When zinc-blende SiC is calculated with PBEsol, the ΔE relative to R3m is 1.01 meV/atom.